Task: estimate the SevenNet-l3i5 (machine-learned potential) result for GaAl2BP4 (space group Pmm2).
Answer: volume 17.7 Å³ per atom

Task: estimate the GGA-PBEsol result for Ag4Zn2InGa (space group Cmmm).
Answer: density of states within about 0.2 eV of the Fermi level 0.281 states/eV per atom

Q: What does rMS-RPBEl give for Tl2Al2SeTe3 (space group P3m1)?
A: The theoretical band gap is 0.00 eV.

Task: estimate the r²SCAN result for BeZn3Te2S2 (space group C2).
Answer: volume 22.2 Å³ per atom